First-principles data

| compound | space group | theory | theoretical bandgap energy [eV] |
|---|---|---|---|
| pre-perovskite lead titanium oxide | I4/m, #87 | HSE06 hybrid DFT | 3.51 |